Calculated properties

cassiterite (tin dioxide), Si(Sn), total magnetic moment 1 μB for q = +1 and 0 μB for q = 0; HSE06 + one-dimensional multiphonon theory (remark: the carrier changes its orbital on the way; from an extrapolated curve; such values missed their lab check badly, and real capture can be far faster); direct multiphonon capture cross-section at 300 K (hole capture at charge 0) 2.7e-15 cm²; direct multiphonon capture cross-section at 150 K (hole capture at charge 0) 9.1e-16 cm²; direct multiphonon capture cross-section at 450 K (hole capture at charge 0) 4.8e-15 cm²; direct multiphonon capture coefficient at 300 K (hole capture at charge 0) 2.7e-08 cm³/s; activation energy of the capture cross-section near 300 K (hole capture at charge 0) 0.04 eV
aqueous-phase scission of the gallium–oxygen bond in GaCl2(H2O)-OGa(OH)2(H2O) (a molecular model for Ga2O3) by HF, explicit solvation by 3 further H2O, 1 mol dm⁻³ etchant, mechanism in which the metal first coordinates the new ligand; ωB97M-V/SMD//B3LYP-D4 (remark: this method missed its lab check; includes the metal's uptake of water; the metal may hold too few waters; forms with a further bridge, which can be much lower, were left out); electronic energy of the reactant complex relative to the separated reactants -87.7 kJ/mol; electronic energy of the first transition state relative to the separated reactants (Ga-F forms) -72.0 kJ/mol; electronic energy of the intermediate relative to the separated reactants (with the bond whole and a new group other than water on the metal) -90.1 kJ/mol; electronic energy of the second transition state relative to the separated reactants (Ga-O breaks) -76.4 kJ/mol; electronic energy of the product complex relative to the separated reactants -76.8 kJ/mol
HNMe2 adsorbed on fluorinated α-Al2O3(0001), with 5.1 terminal F and 5.1 bridging F per nm², adsorbed as the whole molecule, 0.73 per square nanometre; ωB97M-V//r²SCAN+rVV10 (remark: not checked against measurements; a bond of the surface opens); adsorption energy (negative if bound) -1.94 eV
interstitial F in an amorphous HfO2/amorphous SiO2 stack between TiN(001) electrodes with 1.7 extra O per nm², 2.6 Å inside the electrode from interface 1 (with the amorphous HfO2), 8.6×10¹³ per cm²; DFT-PBEsol (remark: one site in one model; not checked against measurements); formation energy at the electrode's Fermi level (against F2 molecules) 1.88 eV
reaction Pt(CH3)3(Cp)* → Pt(cyclo[CCHCHCHCH])(CH3)3* + H* on Pt(111); harmonic transition-state theory on RPBE//rev-vdW-DF2 (remark: an adsorbate's ring lies on the surface, and has nearly left its metal; a pose with a barely broken bond is lower; the barrier may be too low, as DFT didn't follow the whole path); log10 of the backward rate constant in s⁻¹ (300 °C, per site at unit coverages) 2.9
reaction C2H4* → 2 CH2* on Al-terminated D023-ZrAl3(110); optB88-vdW//rev-vdW-DF2 (remark: the same calculation in rev-vdW-DF2 missed its lab check); activation barrier from the adsorbed reactant 1.71 eV; energy of the transition state relative to the gas-phase reactant 0.64 eV
transition state of the gas-phase ligand exchange SiH(N(CH3)2)3 + BH3 → SiH2(N(CH3)2)2 + BH2N(CH3)2, on the S = 0 spin surface; ωB97X-D3(BJ); Si-N distance (breaking bond) 2.51 Å; Si-N Mayer bond order (breaking bond) 0.19; B-H distance (breaking bond) 1.41 Å; B-H Mayer bond order (breaking bond) 0.38; Si-H distance (forming bond) 1.56 Å; Si-H Mayer bond order (forming bond) 0.56
amorphous Ga-Zn oxide (Ga:Zn = 5:1), O atom (bonded to 2 Ga and 1 Zn; 3.01 Å from the defect) at an O vacancy with one H 2.2 Å away (charge -1; as H on metal; the missing O was bonded to 2 Ga and 1 Zn; the metals nearest to the vacant site are Ga at 1.6 Å, Ga at 1.7 Å, Zn at 2.4 Å, Ga at 3.0 Å and Ga at 3.1 Å); DFT-r2SCAN (remark: not checked against measurements; a learned potential made the glass; metals trap two of the electrons; without the cell's charged background, about 0.2 eV higher per unit of positive charge; with the core hole its sign may differ); initial-state O 1s binding-energy shift (relative to its element's mean in the defect-free film) -0.46 eV; initial-state O 1s binding-energy shift (relative to the same atom without the defect) -0.20 eV